Calculated properties

ωB97M-V//ωB97X-D3(BJ) run on gas-phase oxidative addition Ru(cod)(CO)2 + SiH2Cl2 → Ru(SiH2Cl)(cod)Cl(CO)2, cod: 1,5-cyclooctadiene finished: Eckart κ(T) for the highest transition state at T = 100 °C = 1, Eckart κ(T) for the highest transition state at T = 200 °C = 1, Eckart κ(T) for the highest transition state at T = 300 °C = 1, Eckart κ(T) for the highest transition state at T = 400 °C = 1
ωB97M-V//ωB97X-D3(BJ) run on the gas-phase abstraction Pt(MeCp)(CH3)3 + CF3 → Pt(MeCp)(CH2)(CH3)2 + CHF3 finished: Eckart κ(T) for the highest transition state at T = 100 °C = 3.8, Eckart κ(T) for the highest transition state at T = 200 °C = 2.4, Eckart κ(T) for the highest transition state at T = 300 °C = 1.8, Eckart κ(T) for the highest transition state at T = 400 °C = 1.6
ωB97M-V//ωB97X-D3(BJ) run on the gas-phase protolysis SiHF2N(CH3)2 + HF → SiF3N(CH3)2 + H2 finished: Eckart κ(T) for the highest transition state at T = 100 °C = 1.9, Eckart κ(T) for the highest transition state at T = 200 °C = 1.5, Eckart κ(T) for the highest transition state at T = 300 °C = 1.3, Eckart κ(T) for the highest transition state at T = 400 °C = 1.2
ωB97M-V//ωB97X-D3(BJ) run on gas-phase protolysis Pt(MeCp)(CH3)3 + CH3CH2OH → Pt(CH3CH2O)(MeCp)(CH3)2 + CH4 finished: Eckart κ(T) for the highest transition state at T = 100 °C = 4.2, Eckart κ(T) for the highest transition state at T = 200 °C = 2.2, Eckart κ(T) for the highest transition state at T = 300 °C = 1.7, Eckart κ(T) for the highest transition state at T = 400 °C = 1.4
ωB97M-V//ωB97X-D3(BJ) run on homogeneous gas reaction in which Rh(CH2CHCH2)(CO)2 oxidatively adds CH4 to afford RhH(CH2CHCH2)(CH3)(CO)2 finished: Eckart κ(T) for the highest transition state at T = 100 °C = 1.7, Eckart κ(T) for the highest transition state at T = 200 °C = 1.4, Eckart κ(T) for the highest transition state at T = 300 °C = 1.3, Eckart κ(T) for the highest transition state at T = 400 °C = 1.2
ωB97M-V//ωB97X-D3(BJ) run on gas-phase ligand exchange between TiI4 and GeH4 to form TiHI3 and GeH3I finished: Eckart κ(T) for the highest transition state at T = 100 °C = 1, Eckart κ(T) for the highest transition state at T = 200 °C = 1, Eckart κ(T) for the highest transition state at T = 300 °C = 1, Eckart κ(T) for the highest transition state at T = 400 °C = 1
ωB97M-V//ωB97X-D3(BJ) run on the gas-phase ligand exchange VCl4 + SiH2I2 → VCl3I + SiH2ClI finished: Eckart κ(T) for the highest transition state at T = 100 °C = 1, Eckart κ(T) for the highest transition state at T = 200 °C = 1, Eckart κ(T) for the highest transition state at T = 300 °C = 1, Eckart κ(T) for the highest transition state at T = 400 °C = 1
ωB97M-V//ωB97X-D3(BJ) run on gas-phase ligand exchange between GaH(C2H5)2 and SiH4 to form GaH2(C2H5) and SiH3CH2CH3 finished: Eckart κ(T) for the highest transition state at T = 100 °C = 1.1, Eckart κ(T) for the highest transition state at T = 200 °C = 1.1, Eckart κ(T) for the highest transition state at T = 300 °C = 1, Eckart κ(T) for the highest transition state at T = 400 °C = 1
ωB97M-V//ωB97X-D3(BJ) run on F + In(CH3)3 → HF + In(CH2)(CH3)2 (abstraction, gas phase) finished: Eckart κ(T) for the highest transition state at T = 100 °C = 1, Eckart κ(T) for the highest transition state at T = 200 °C = 1, Eckart κ(T) for the highest transition state at T = 300 °C = 1, Eckart κ(T) for the highest transition state at T = 400 °C = 1
ωB97M-V//ωB97X-D3(BJ) run on Hf(CH3O)2(NH2)2 + NH3 → Hf(CH3O)(NH2)3 + CH3OH (gas-phase protonolysis) finished: Eckart κ(T) for the highest transition state at T = 100 °C = 1, Eckart κ(T) for the highest transition state at T = 200 °C = 1, Eckart κ(T) for the highest transition state at T = 300 °C = 1, Eckart κ(T) for the highest transition state at T = 400 °C = 1